Simulation summary

GLLB-SC run on cubic potassium hexachlorostannate (Fm-3m), +2% biaxial strain in the (001) plane finished: computed smallest direct gap = 4.650 eV
PBEsol run on intermetallic Mg4Co2NiZn (R-3m) finished: density of states within about 0.2 eV of the Fermi level = 0.616 states/eV per atom, spin polarisation near the Fermi level = -1.04 %, shear modulus (Hill average) = 25.85 GPa, Young's modulus (Hill average) = 70.85 GPa, elastic constant C11 = 171.1 GPa, elastic constant C12 = 65.89 GPa
rev-vdW-DF2 run on Cd4GeSiO8 (P2/m), +2.4% biaxial strain in the (010) plane finished: mean electron effective mass = 0.13 m_e
LDA (VWN) run on Rn (P63/mmc) finished: hole mass (harmonic mean over directions) = 1.599 m_e
HSE06+D3 run on Ga5Al3Se7S (P3m1), at 1 GPa finished: change in volume = -3.946 %
PET-OMat-S (machine-learned potential) run on intermetallic HfMnRhFe (F-43m) (remark: without LO-TO splitting) finished: highest zone-center phonon frequency = 193 cm-1
HSE06 run on intermetallic Ni2AgCu5 (C2/m), +1% uniaxial strain along [001] finished: density of states within about 0.2 eV of the Fermi level = 0.245 states/eV per atom, spin polarisation near the Fermi level = -14.31 %, largest spin moment on one atom = 0.875 μB
MACE-MPA-0 (machine-learned potential) run on intermetallic Ti4CoRh (P4/mmm) finished: volume = 14.9 Å³/atom
PBEsol run on Cu2Ge3Se5 (R-3m) finished: density of states within about 0.2 eV of the Fermi level = 0.277 states/eV per atom
AM05 run on lanthanum cuprate (Cmce) finished: density of states within about 0.4 eV of the Fermi level = 0.167 states/eV per atom
r2SCAN run on Ca2LaYIn4Si4 (C2/m) finished: volume = 25.0 Å³/atom
HSE06 run on CsCuC2 (P4/mmm) finished: computed band gap = 2.96 eV
LDA run on potassium hafnium sulfide (KHfS2) (R-3m) finished: density of states within about 0.2 eV of the Fermi level = 0.348 states/eV per atom, mean Fermi velocity = 5.971 10⁵ m/s, shear modulus (Hill average) = 44.13 GPa, Young's modulus (Hill average) = 109.8 GPa, elastic constant C11 = 137.3 GPa, elastic constant C12 = 34.64 GPa
HSEsol run on In3Al2As2Sb3 (Cm) finished: computed band gap = 0.72 eV
MS2 run on silver bromide (AgBr3) (R-3m) finished: computed band gap = 0.56 eV
AM05 run on intermetallic Nb2CoAl4 (Cm), spins ferromagnetic (remark: doubtful: it includes the strain energy of another functional's geometry) finished: formation energy = -0.23 eV/atom
r2SCAN run on molybdenum platinum boride (Mo3PtB4) (Pmmm), +1% uniaxial strain along [100] finished: volume = 10.4 Å³/atom
TPSS run on GaAl2P2As (P3m1) finished: hole mass (harmonic mean over directions) = 0.253 m_e
PBEsol run on Nb3W4Mo (P4/mmm) (remark: doubtful: two programs disagree under PBEsol) finished: refractive index at 589 nm = 3.439, extinction coefficient at 589 nm = 3.682
r2SCAN run on BN (F-43m) finished: formation energy = -1.36 eV/atom; vs experiment: formation enthalpy -266.8 kJ/mol (cubic (c-BN), 298 K, fluorine combustion calorimetry)
r2SCAN run on titanium (R-3m), +0.8% uniaxial strain along [1-100] finished: lattice constant c = 21.04 Å, density = 4.564 g/cm³, mean distance to the nearest neighbour = 2.868 Å, shortest distance from Ti to its first shell of neighbours = 2.868 Å, longest distance from Ti to its first shell of neighbours = 2.942 Å, mean transverse strain = -0.253 %; vs experiment: unstrained Ti (P63/mmc): density 4.5 g/cm³ (wire)
PBEsol+DMFT run on Ti2GaC MAX phase (P63/mmc) finished: largest lasting moment of a d shell in the paramagnet = 0.084 μB, largest instantaneous moment of a d shell = 1.549 μB, mass enhancement of the quasiparticles = 1.106
LMBJ run on rubidium lanthanum selenide (RbLaSe2) (R-3m) finished: hole mass (harmonic mean over directions) = 0.929 m_e
LDA run on Tl2NbSCl5 (I4mm) (remark: doubtful: it includes the strain energy of another functional's geometry) finished: formation energy = -1.20 eV/atom
PBEsol run on MgCd3S3Se (Pmmm) finished: volume = 19.9 Å³/atom
r²SCAN+D3(BJ) run on C5H4N2O2 (P2_1/m), -3% uniaxial strain along [010] finished: computed smallest direct gap = 3.090 eV
r2SCAN run on HfSnS2Te2 (Imma) finished: lattice constant a = 7.852 Å, lattice constant b = 8.078 Å, lattice constant c = 10.63 Å, density = 6.073 g/cm³, mean distance to the nearest neighbour = 2.667 Å, shortest distance from Te to its first shell of neighbours = 2.907 Å
LDA run on H2GaCl5 (P1) (remark: doubtful: it includes the strain energy of another functional's geometry) finished: formation energy = -0.97 eV/atom
PET-OMat-S (machine-learned potential) run on intermetallic AgNi8In3 (R3m) (remark: without LO-TO splitting) finished: highest zone-center phonon frequency = 329 cm-1
PET-OMat-S (machine-learned potential) run on tantalum niobium carbide (Ta2NbC3) (Cmcm) finished: formation energy = -0.60 eV/atom
HSE06+D3(BJ) run on aluminum indium chloride (AlInCl6) (C2/c) finished: computed smallest direct gap = 5.223 eV
PBEsol run on VCo5Ga6 (Immm), +2% biaxial strain in the (010) plane finished: net magnetic moment = 0.25 μB/atom